initially bare Al(111), after adsorbing 10.9 Cl per nm², 0.83 nm² cell | r2SCAN+rVV10 (remark: a rebuilt layer, which a real surface needn't reach; from a provisional projection) | average Cl–Al ICOHP of added Cl bonded to 1 Al: -7.07 eV | mean ICOBI per Cl–Al bond, added Cl with 1 Al neighbours: 0.88
rearranged variant of OH/a-Al₂O₃ after 0.9 Cl-for-OH substitutions per nm², periodic surface cell, 1.11 nm² in area | r2SCAN+rVV10 (remark: from a provisional projection; one patch of a glass that a learned potential made) | average Cl–Al ICOHP of added Cl bonded to 1 Al: -6.74 eV | mean ICOBI per Cl–Al bond, added Cl with 1 Al neighbours: 0.76